Computed values

| Formula | Symmetry | Case | Method | Remark | Result |
|---|---|---|---|---|---|
| neutral hydrolysis of the Ge-F bond of [GeF4-F]⁻ in water | - | 3 additional explicit water molecules, pure water, associative mechanism | ωB97M-V/SMD//B3LYP-D4 | this method missed its lab check | Gibbs energy barrier at 25 °C (largest rise from the reactants or any minimum reached first) 61.6 kJ/mol; log10 of the Eyring rate per bond in s⁻¹ (25 °C, in pure water) 2.0 |
| interstitial H near the interface of amorphous Al2O3 on amorphous InGaZnO4 | - | 0.4 Å into the amorphous InGaZnO4 from interface 2, bonded to 1 O at charge +1, bonded to 1 In at charge -1, Fermi level at the VBM of amorphous InGaZnO4, against H2 molecules | HISS | one site in one model; its depth differs with its charge; not checked against measurements | formation energy (charge -1) 4.23 eV |
| OH-terminated amorphous HfO2 (6.7 OH nm⁻²) | - | reaction OH* + Hhfac → hfac* + H2O (Hhfac = hexafluoroacetylacetone (enol)), 1.19 nm² supercell, gas pressure 10 Pa | transition-state theory on optB88-vdW//r²SCAN+rVV10 | r2SCAN+rVV10 missed its lab check on sticking probabilities; one patch of a glass that a learned potential made; other bonds change too; with estimated vibrations | log10 of the net rate per site in s⁻¹, ignoring competing reactions (150 °C) 4.2; log10 of the net rate per site in s⁻¹, ignoring competing reactions (250 °C) 4.1; log10 of the net rate per site in s⁻¹, ignoring competing reactions (350 °C) 3.2; log10 of the net rate per site in s⁻¹, ignoring competing reactions (450 °C) 2.9 |
| surface reaction CCHCHCCHCO_ads → CHCCHCHC_ads + CO_ads over Rh(211) | - | - | rev-vdW-DF2 | not checked against measurements | reaction energy (each species adsorbed separately) -0.82 eV |
| tungsten (W) | #229 | ruthenium replacing tungsten at the 71-degree mixed (1/2)⟨111⟩ dislocation, Burgers vector b = 1/2⟨111⟩, ξ = ⟨111⟩, glide on (110), linear defect density of 1 per 8.2 Å | RPBE on PBEsol geometries | the same calculation in r2SCAN missed its lab check | binding energy to the dislocation (positive if they attract) 1.04 eV |
| Pca2₁ Hf0.5Zr0.5O2 with 6.25% La on cation sites, compensated by vacancies on 1.56% of O sites | - | in-plane lattice fixed to the polar phase's (001) plane at 0% biaxial strain, most stable orientation of this phase, one Hf15Zr15La2O63 special quasirandom structure | PBEsol | not checked against measurements | energy relative to the polar Pca21 film 0.0 meV per formula unit |
| gaseous BCl3(NHMe2) | - | name: trichloro(dimethylamine)boron | ωB97X-D3(BJ) | - | zero-point energy 2.885 eV |
| the reaction IrF3* → IrF2* + F* on Si-terminated IrSi(011) (axes b < a < c) | - | - | optB88-vdW//rev-vdW-DF2 | the same calculation in rev-vdW-DF2 missed its lab check; further bonds break past the saddle | activation barrier from the adsorbed reactant 0.12 eV |
| subsurface interstitial O under the Ru/Si-terminated CsCl-type RuSi(110) surface | - | adsorbate density 5.5 O nm⁻² (4/cell), lowest-energy position of the weakest-bound atom for depths from 2.15 to 4.3 Å, remaining adsorbates on the surface | rev-vdW-DF2 | the layer reconstructs the surface, and other reconstructions may be lower | vibrational frequency of O in the fixed host (lowest of three modes) 420 cm⁻¹; vibrational frequency of O in the fixed host (middle of three modes) 518 cm⁻¹; vibrational frequency of O in the fixed host (highest of three modes) 551 cm⁻¹ |
| Cl adsorbed on clean Al(110), coverage 8.9 nm⁻² | - | removal of one surface atom as AlCl2(g), 0.90 nm² slab cell | rev-vdW-DF2//r²SCAN+rVV10 | not checked against measurements; a rebuilt layer, which a real surface needn't reach; an upper bound | removal energy (at the easiest site found, with any ligands taken from the surface) 2.88 eV |
| Si2N2O (amorphous, surface groups per nm²: 1.7 NH2, 3.4 OH, 3.4 NH) | - | etch step (*NH)(*O)SiF2 + HF(g) → (*O)SiF3···*NH2 (HF adding across the Si-N back bond; once the site has reacted with 1 HF), site: Si, initial bonds (Å): F 1.58, F 1.60, O 1.62, N 1.68, cell area (nm²): 1.18 | transition-state theory on r²SCAN+rVV10 | this method missed its lab check on barriers; a higher saddle may lie on the way; its edge-sharing tetrahedra may be unusually reactive; one patch of a glass that a learned potential made; one site of one small amorphous model; the surface is metastable, as it has a lower form | log10 of the rate of crossing the barrier in s⁻¹ (from the gas at 1 Torr, per free site, 250 °C) -1.9; log10 of the rate of crossing the barrier in s⁻¹ (from the gas at 1 Torr, per free site, 600 °C) -0.4; log10 of the rate constant of crossing the barrier in s⁻¹ (from the adsorbed state, 25 °C) -8.1; log10 of the rate constant of crossing the barrier in s⁻¹ (from the adsorbed state, 250 °C) 0.4; log10 of the rate constant of crossing the barrier in s⁻¹ (from the adsorbed state, 600 °C) 5.0 |
| amorphous form of InGaZnO4 | - | O atom (neighbours Ga at 1.95 Å (which has 4 O), Zn at 2.11 Å (4 O), Zn at 2.17 Å (5 O), In at 2.20 Å (5 O); 2.24 Å from the defect) at an O vacancy (charge +2; the missing O was bonded to 1 In, 1 Ga and 2 Zn; nearest metals Zn at 1.9 Å, Ga at 2.4 Å, Zn at 2.5 Å, In at 2.6 Å and Ga at 3.4 Å) | r²SCAN with a full core hole | such values missed their lab check; a learned potential made the glass; includes a lasting rearrangement of the glass | shift of the onset of the O K-edge absorption (relative to the same atom without the defect) 0.31 eV; shift of the centroid of the O K-edge absorption (relative to the same atom without the defect) -0.32 eV |
| reaction Cu(P(CH3)3)(acac)* → Cu(P(CH3)3)* + acac* on Cu(111) | - | acac: acetylacetonate | harmonic transition-state theory on optB88-vdW//rev-vdW-DF2 | the same calculation in rev-vdW-DF2 missed its lab check on barriers | log10 of the forward rate constant in s⁻¹ (200 °C) 9.0; log10 of the forward rate constant in s⁻¹ (300 °C) 9.7; log10 of the forward rate constant in s⁻¹ (400 °C) 10.2; log10 of the backward rate constant in s⁻¹ (300 °C, per site at unit coverages) 12.5; log10 of the reaction probability per collision from the gas (300 °C) 0.0 |
| gaseous ZnEtI⁺ | - | doublet, cation of: ethyliodozinc | ωB97X-D3(BJ) | - | Zn-C distance (center to ligand) 2.152 Å; Zn-I distance 2.366 Å; C-Zn-I angle 178 degrees |
| the gas-phase dissociative ionization e⁻ + PtF6 → PtF5⁺ + F + 2 e⁻ | - | - | r²SCAN-D4//ωB97X-D3(BJ) | not checked against measurements | thermochemical threshold energy at 0 K 15.23 eV |
| O2 on the Si-terminated tetragonal MoSi2(112) surface at an initial O coverage of 7.3 atoms/nm² | - | slab cell with a surface area of 1.24 nm² | rev-vdW-DF2 | the surface itself rearranges; the layer rearranges into a lower form than its reference; an adsorbed state may be short-lived; it may split as it lands; the layer has a lower arrangement that the search missed; may include a further rebuilding of the surface | shortest bond from adsorbate O to surface Si 1.71 Å; O-O bond length within the adsorbate 1.48 Å |
| diamond (carbon) | - | point defect Si(i), 1 × 10²⁰ cm⁻³ defects in the -1 charge state, 1 unpaired electron each, excluding scattering by free carriers | PBEsol (partly with r²SCAN force constants) + T-matrix and Boltzmann transport | the same calculation in r2SCAN missed its lab check on dopants that give free carriers; leaves out scattering by the defect's spin or reorientation; from a small supercell, whose images affect the defect strongly | lattice thermal conductivity at 200 K 879 W/(m K); lattice thermal conductivity at 400 K 421 W/(m K); lattice thermal conductivity at 600 K 360 W/(m K) |
| electron attachment to an isolated HfCl3(OSiH3) molecule with dissociation into neutral HfCl3 and the SiH3O⁻ anion | - | - | ωB97M-V//ωB97X-D3(BJ) | not checked against measurements | thermochemical threshold energy at 0 K 2.91 eV |
| amorphous SiO2 of ordinary density, built by bond switching | - | one CH4 molecule, at one cell's lowest site, centred 2.83 Å from the nearest atom of the undisturbed glass, closest contact H to O 2.39 Å, at rest | r²SCAN+rVV10 | the glass is a bond-switching model | harmonic wavenumber of the guest with the glass held still (highest mode) 3190 cm-1; harmonic wavenumber of the guest with the glass held still (2nd highest mode) 3140 cm-1; harmonic wavenumber of the guest with the glass held still (3rd highest mode) 3130 cm-1; harmonic wavenumber of the guest with the glass held still (4th highest mode) 3020 cm-1; harmonic wavenumber of the guest with the glass held still (5th highest mode) 1560 cm-1; harmonic wavenumber of the guest with the glass held still (6th highest mode) 1540 cm-1 |
| the reaction SiF2CH3* → CH3* + SiF2* on Si-terminated Mo5Si3(110) | - | - | r²SCAN+rVV10//rev-vdW-DF2 | not checked against measurements | reaction energy (each species adsorbed separately) 0.02 eV |
| the reaction (EtCp)* → cyclo[C(CHCH3)CHCHCHCH]* + H* on Al/Ni-terminated NiAl(110) | - | - | RPBE//rev-vdW-DF2 | - | activation barrier from the adsorbed reactant 0.95 eV |
| hydroxylated cubic bixbyite In2O3(111) (3.4 bridging OH/nm²) | - | C atom (in C9H24HfN3; bonded to 3 H and C; one of 3 alike) of the adsorbed product of the step O-H* + Hf(NEtMe)4 → O-Hf(NEtMe)3* + HNEtMe, areal coverage of 0.56 per square nanometer | r²SCAN ΔSCF on r²SCAN+rVV10 geometries | its lab check passed, but had no case like this; the product may have lower forms | core-level C 1s binding energy (from the vacuum level of the adsorbate-free surface, calibrated to one measured line) 288.70 eV |
| HfO2 (amorphous) contacted on both sides by TiN(001) | - | Hf atom (bonded to 7 O at 2.07 to 2.38 Å and 1 N at 2.61 Å; 2.7 Å into the amorphous HfO2 from the electrode's outer plane) in a stack | PBEsol ΔSCF on r²SCAN geometries | atoms' shifts narrowly missed their lab check; one small model of the interface; the stack has a lower, rebuilt form; a final state screened by an electron from the metal, up to 1 eV under the poorly screened one; the oxide's binding energies are probably too high | difference of the Hf 4f binding energy from that of gaseous HfF4 (the solid's counted from the Fermi level, and the gas's from the vacuum level) -8.10 eV |
| clean (0001) surface of ruthenium | - | reaction HfCl4 → HfCl3* + Cl* at a full inhibitor layer of methanesulfonic acid (bound by MeSO3H → CH3SO3* + ½ H2; 5.7 per nm²), 1.57 nm² supercell, gas pressure 10 Pa | transition-state theory on rev-vdW-DF2//r²SCAN+rVV10 | not checked against measurements; from a constrained structure, not a true saddle; includes a rearrangement of the surface; the inhibitors move aside, over an unknown barrier; the top may be a constrained point on the way into the layer; with estimated vibrations | log10 of the rate constant of the reaction from the adsorbed state in s⁻¹ (250 °C) -1.9 |
| W at the coincidence interface of Mo(110) with Ti-terminated TiN(111) | - | substituting on the most open Mo site, one solute atom per 0.98 nm², matched at 14:13 surface cells, rotated by 0.8°, TiN strained by 0.2% and -2.7% | r2SCAN | not checked against measurements; an idealized interface, with no sites tried inside the TiN | segregation energy from a substitutional site in bulk Mo (negative if bound) 0.03 eV |
| silicon (Si) | - | point defect Cu(Si), global-minimum configuration found for each charge state | HSE06 | the spin is unsure | relaxation volume (charge +1, Fermi level at the valence band top) -2.8 Å³; relaxation volume (charge +1, Fermi level at the conduction band bottom) -5.6 Å³; slope of the formation energy with tensile biaxial strain in the (001) plane (charge +1, Fermi level at the valence band top, minimum over orientations) -67 meV/%; slope of the formation energy with tensile biaxial strain in the (001) plane (charge +1, Fermi level at the valence band top, maximum over orientations) 197 meV/%; slope of the formation energy with tensile strain under uniaxial stress along [110] (charge +1, Fermi level at the valence band top, minimum over orientations) -31 meV/%; slope of the formation energy with tensile strain under uniaxial stress along [110] (charge +1, Fermi level at the valence band top, maximum over orientations) 92 meV/% |
| wurtzite GaN | P63mc | Sn migration by the interstitial mechanism, path: the lowest for long-range travel within one plane, charge +2 | PBEsol | a rival form or path lies close; not checked against measurements | migration volume (positive if pressure raises the barrier) -0.7 Å³; slope of the migration barrier with tensile biaxial strain in the (001) plane -90 meV/%; slope of the migration barrier with tensile strain under uniaxial stress along [100] (minimum over orientations) -83 meV/%; slope of the migration barrier with tensile strain under uniaxial stress along [100] (maximum over orientations) 10 meV/% |
| tin–lead neutral-atom pair in isolation | - | state: lowest found, energy reference: free atoms | scalar-relativistic Hartree-Fock | not checked against measurements; lacks spin-orbit coupling, which matters here | interaction energy (2 Å apart) 5.536 eV; interaction energy (2.2 Å apart) 1.893 eV; interaction energy (2.4 Å apart) 0.285 eV |
| OH-terminated amorphous Al2O3 (7.2 OH nm⁻²) | - | acetic acid adsorbed, in-plane cell area 1.11 nm² | rev-vdW-DF2//r²SCAN+rVV10 | not checked against measurements; includes a surface proton's move; one patch of a glass that a learned potential made; the slab has a lower form | molecular adsorption energy (negative if bound) -1.32 eV |
| gaseous SnCl4(PH3) | - | name: tetrachloro(phosphine)tin | r²SCAN-D4//ωB97X-D3(BJ) | not checked against measurements; DFT may falsely share the charge between the ion's pieces | adiabatic ionization energy (the cation is in loosely held pieces) 9.04 eV |
| Ir(111) at a terrace loading of 3.9 O/nm² | - | etch step *IrO + *O → IrO2(g) (the Ir is an adatom, and takes O from the terrace), 1.02 nm² slab cell | rev-vdW-DF2//r²SCAN+rVV10 | not checked against measurements; a higher saddle may lie on the way; the open-shell product is less sure | overall barrier (largest rise from any state to a later one, desorption included) 3.63 eV |
| bare Co(0001) | - | reaction WF6 → WF5* + F*, 0.84 nm² cell | rev-vdW-DF2//r²SCAN+rVV10 | r2SCAN+rVV10 missed its lab check on barriers; a higher saddle may lie on the way | activation barrier (from the adsorbed state) 0.03 eV; transition-state energy (relative to the separated reactants) -0.14 eV |